Calculated properties

Al5PtSc (P4/mmm, No. 123)
functional: r2SCAN
Vzz at the Pt nucleus: 8.06 ×10²¹ V/m²
EFG asymmetry parameter η at the Pt site: 0.00

Ba3NaO6Ta (R-3c, No. 167), Ta_Na, optimal growth conditions for forming the defect
functional: r²SCAN with HSE06 band edges
remark: further charges may be stable
defect formation energy ΔHD,q (q = +1, EF = EV): -1.66 eV

LiO2Pr (P21/c, No. 14), Pr_Li
functional: HSE06
remark: 4f levels left out
(-1/-2) CTL below the CBM: 0.13 eV

AlAu2InPd2Ti2 (P-4m2, No. 115)
functional: r2SCAN
magnitude of the Au quadrupole coupling constant: 44.9 MHz
max. NQR freq. (Au): 22.6 MHz